Computed values

the gas-phase dissociative electron attachment e⁻ + Zr(NH2)2(NMe2) → Zr(NH2)(NMe2) + NH2⁻
functional: CCSD(T)//ωB97X-D3(BJ)
remark: not checked against measurements; a ground state's spin is unsure
thermochemical threshold E_th(0 K): 3.79 eV

gas-phase dissociative ionization e⁻ + CoCl2(tmeda) → CoCl(tmeda) + Cl⁺ + 2 e⁻, tmeda: tetramethylethylenediamine
functional: ωB97M-V//ωB97X-D3(BJ)
remark: not checked against measurements
thermochemical threshold E_th(0 K): 17.28 eV

dissociative electron attachment to gas-phase CCl2Br2 yielding CClBr2⁻ + Cl
functional: ωB97M-V//ωB97X-D3(BJ)
remark: not checked against measurements
thermochemical threshold E_th(0 K): 0.74 eV

dissociation of an isolated WF5(SH) molecule into WF4(SH) and F⁻ upon capture of a free electron
functional: ωB97M-V//ωB97X-D3(BJ)
remark: not checked against measurements
thermochemical threshold E_th(0 K): 0.72 eV

gas-phase dissociative ionization e⁻ + Me2SO → CH3SO⁺ + CH3 + 2 e⁻, parent molecule: dimethyl sulfoxide
functional: r2SCAN-D4//ωB97X-D3(BJ)
remark: not checked against measurements
thermochemical threshold E_th(0 K): 11.11 eV

gas-phase dissociative ionization e⁻ + EtC≡CEt → CH3CH2CCCH2⁺ + CH3 + 2 e⁻, parent molecule: 3-hexyne
functional: r2SCAN-D4//ωB97X-D3(BJ)
thermochemical threshold E_th(0 K): 10.59 eV

dissociative ionization of gaseous WClBr2 into WBr2 + Cl⁺ + 2 e⁻ by electron impact
functional: B2GP-PLYP-D3(BJ)//ωB97X-D3(BJ)
remark: not checked against measurements
thermochemical threshold E_th(0 K): 17.39 eV

fragmentation of an isolated MoBr(CO)3 molecule into MoBr(CO)2⁻ and CO upon electron attachment
functional: PBE0-D3(BJ)//ωB97X-D3(BJ)
remark: not checked against measurements
thermochemical threshold E_th(0 K): -0.49 eV

gas-phase dissociative ionization e⁻ + Zr(OiPr)2 → Zr(OiPr) + OiPr⁺ (rearranged) + 2 e⁻
functional: ωB97M-V//ωB97X-D3(BJ)
remark: not checked against measurements; a ground state's spin is unsure; spin-contaminated
thermochemical threshold E_th(0 K): 10.50 eV

gas-phase dissociative ionization e⁻ + PtMe3 → PtMe2⁺ + CH3 + 2 e⁻
functional: PBE0-D3(BJ)//ωB97X-D3(BJ)
remark: not checked against measurements
thermochemical threshold E_th(0 K): 9.61 eV

dipolar dissociation (DD) channel e⁻ + AsCl2Br → Cl⁻ + [AsClBr]⁺ + e⁻ (gas phase)
functional: ωB97M-V//ωB97X-D3(BJ)
remark: not checked against measurements
thermochemical threshold E_th(0 K): 8.04 eV

OH⁻ + CrO2(OH) fragmentation channel in DEA to gaseous CrO2(OH)2
functional: B2GP-PLYP-D3(BJ)//ωB97X-D3(BJ)
remark: not checked against measurements; the double hybrid and the other functionals disagree; spin-contaminated
thermochemical threshold E_th(0 K): 4.48 eV

the gas-phase dissociative ionization e⁻ + V(NH2)4 → V(NH2)3⁺ + NH2 + 2 e⁻
functional: ωB97M-V//ωB97X-D3(BJ)
remark: not checked against measurements
thermochemical threshold E_th(0 K): 10.20 eV

dissociative electron attachment to gas-phase CH2(SiCl3)2 yielding SiCl3CH2SiCl2⁻ + Cl, parent molecule: bis(trichlorosilyl)methane
functional: B2GP-PLYP-D3(BJ)//ωB97X-D3(BJ)
remark: not checked against measurements
thermochemical threshold E_th(0 K): 2.05 eV

neutral loss of CO on electron ionization of gaseous W(CO)2(NH3) (products: W(CO)(NH3)⁺ + CO + 2 e⁻)
functional: B2GP-PLYP-D3(BJ)//ωB97X-D3(BJ)
remark: not checked against measurements
thermochemical threshold E_th(0 K): 8.37 eV

dissociative electron attachment to gas-phase LaHCl2 yielding LaHCl⁻ + Cl
functional: CCSD(T)//ωB97X-D3(BJ)
remark: not checked against measurements; spin-contaminated
thermochemical threshold E_th(0 K): 4.11 eV